Calculated properties

Ag<sub>2</sub>O<sub>3</sub> (silver(III) oxide) (space group Fdd2) was studied in GGA-PBEsol, where its elastic Debye temperature equals 328.0 K.

Within GGA-PBEsol, Sc<sub>3</sub>In<sub>3</sub>AlN<sub>7</sub> (space group R3m) is found to have an elastic Debye temperature of 640.5 K.

PbAg<sub>2</sub>S<sub>2</sub> (space group P-3m1) was studied in r²SCAN, where its elastic Debye temperature equals 204.9 K.

InAl<sub>5</sub>P<sub>6</sub> (space group C222) was studied in GFN1-xTB (tight binding), where its elastic Debye temperature equals 413.6 K.

Zn<sub>6</sub>SSe<sub>5</sub> (space group P3m1) was studied in GGA-PBEsol, where its elastic Debye temperature equals 281.2 K.

ZrRh2Li (space group P4/mmm) was studied in GGA-PBEsol, where its elastic Debye temperature equals 369.6 K.

Within PET-OMat-S+D3(BJ) (machine-learned potential), TiVSn<sub>2</sub>O<sub>8</sub> (space group Immm) is found to have an elastic Debye temperature of 602.4 K.

NbSiC<sub>2</sub> (space group R3m) was studied in GGA-PBEsol, where its elastic Debye temperature equals 578.8 K.